formula & symmetry & method & result \\
\hline
NbPt & P4/mmm, no. 123 & PBEsol & density of states within about 0.2 eV of the Fermi energy 0.578 states/eV per atom; average Fermi velocity 6.292 10⁵ m/s; G$_{H}$ 127.6 GPa; isotropic Young's modulus in the Voigt–Reuss–Hill (VRH) scheme 328.4 GPa; C11 470.9 GPa; C12 95.98 GPa \\
La2Sc2Sn2N & I4/mmm & PBEsol & C33 145.2 GPa; C44 27.84 GPa; ν$_{VRH}$ 0.256; aggregate compressional wave velocity V$_{P}$ 4.716 km/s; transverse wave speed c$_{T}$ in a polycrystalline solid 2.700 km/s; Debye temperature from elastic constants 310.8 K \\